Computed values

PBEsol+DMFT at 600 K with a fixed double counting predicts that CaFe2N3 in Cmc21 (double counting: fixed, bands: pbesol, kelvin: 600) has a DMFT magnetic-ion character of the band-edge states (lesser of the two edge values, 0 if there is no gap or a broad band defines it) of 0.00 %.
r2SCAN+DMFT at 600 K with a fixed double counting predicts that ordered NbMoMn4In0.5Al0.5Sn in P4/mmm (double counting: fixed, bands: r2scan, kelvin: 600) has a DMFT magnetic-ion character of the band-edge states (lesser of the two edge values, 0 if there is no gap or a broad band defines it) of 0.00 %.
r2SCAN+DMFT at 600 K with a fixed double counting predicts that LaFe2GeC in Cmcm (double counting: fixed, bands: r2scan, kelvin: 600) has a DMFT magnetic-ion character of the band-edge states (lesser of the two edge values, 0 if there is no gap or a broad band defines it) of 0.00 %.
r2SCAN+DMFT at 600 K with a fixed double counting gives HfVPt6 in Fm-3m (double counting: fixed, bands: r2scan, kelvin: 600) a DMFT magnetic-ion character of the band-edge states (lesser of the two edge values, 0 if there is no gap or a broad band defines it) of 0.00 %.
r2SCAN+DMFT at 600 K with J = 0.68 eV and a fixed double counting gives Sm2MnCo3Si4 in P-4m2 (j: 0.68, double counting: fixed, bands: r2scan, kelvin: 600) (remark: 4f levels left out) a DMFT magnetic-ion character of the band-edge states (lesser of the two edge values, 0 if there is no gap or a broad band defines it) of 0.00 %.
r2SCAN+DMFT at 600 K gives Li8Mn3Sn4O15 in Cm (double counting: following, kelvin: 600) a DMFT magnetic-ion character of the band-edge states (lesser of the two edge values, 0 if there is no gap or a broad band defines it) of 0.00 %.
r2SCAN+DMFT at 600 K with J = 0.2 eV and a fixed double counting predicts that Cr4MnAl2 in I4/mmm (j: 0.2, double counting: fixed, bands: r2scan, kelvin: 600) has a DMFT magnetic-ion character of the band-edge states (lesser of the two edge values, 0 if there is no gap or a broad band defines it) of 0.00 %.
PBEsol+DMFT at 600 K with a fixed double counting predicts that LiCo2O4 in C2/c (double counting: fixed, bands: pbesol, kelvin: 600) has a DMFT magnetic-ion character of the band-edge states (lesser of the two edge values, 0 if there is no gap or a broad band defines it) of 0.00 %.